Computed values

Calculations on Zr3GaN (space group Cmcm) with OFR2 yield a density of states within about 0.2 eV of the Fermi level of 0.574 states/eV per atom.
With HSE06 hybrid DFT, we obtain for Nb₅Se₄ (space group I4/m) (constrained to the Hf₅Se₄ lattice) a density of states within about 0.2 eV of the Fermi level of 0.400 states/eV per atom.
With DFT-LDA, we obtain for Nb₃PbC (space group Cmcm) (constrained to the Nb₃SnC lattice) a density of states within about 0.2 eV of the Fermi level of 0.615 states/eV per atom.
With vdW-DF2, we obtain for MnFe₃Al₂ (space group Cmmm) (external pressure of 6 GPa) a density of states within about 0.2 eV of the Fermi level of 0.934 states/eV per atom, a spin polarisation near the Fermi level of 40.37 % and a largest spin moment on one atom of 1.398 μB.
With WC, we obtain for ordered Pb₂NBr₀.₅I₀.₅ (space group R3̄m) a density of states within about 0.2 eV of the Fermi level of 0.145 states/eV per atom.
Calculations on InGa4P2Bi3 (space group Imm2) with GGA-PBEsol yield a density of states within about 0.2 eV of the Fermi level of 0.110 states/eV per atom.
With GGA-PBEsol, we obtain for HfPt₂P₂ (space group P3̄m1) a density of states within about 0.2 eV of the Fermi level of 0.497 states/eV per atom.
Calculations on AlGa₄NSb₄ (space group R3m) with HSE06 hybrid DFT yield a density of states within about 0.2 eV of the Fermi level of 0.078 states/eV per atom.